{"formula": "hexagonal In3PdRu2Sc3(10-10) surface", "sg": "#189", "case": "slab thickness = 19.8 Å", "xc": "optB88-vdW", "E_vac − EF [eV]": 4.01}
{"formula": "rutile VO2(001) surface", "case": "slab thickness = 7.0 Å", "xc": "LDA", "remark": "doubtful: the result may owe much to the strain of another method's geometry", "E_vac − EF [eV]": 4.61, "experiment": "VO2 (P21/c): work function 4.81 eV"}
{"formula": "hexagonal PtGdP(11-20) surface", "sg": "#187", "case": "slab thickness = 10.3 Å", "xc": "HSE", "E_vac − EF [eV]": 4.01}
{"formula": "TaTe2", "sg": "R3m", "case": "sheet, 1 layer", "xc": "r²SCAN+D3(BJ)", "E_vac − EF [eV]": 5.01}